Measurements on AcCl3 (P63/m) find a density of 4.81 g/cm³ (printed as specific gravity). Calculations on actinium chloride (P6_3/m) with r2SCANh yield a computed direct gap E_g^dir of 6.40 eV and a crystal density of 4.72 g/cm3.